{"compound": "Mg2AsN3", "space_group": "Cmc21, no. 36", "method": "DFT (LDA)", "hole eff. mass (directional harmonic avg.) [m₀]": 1.277}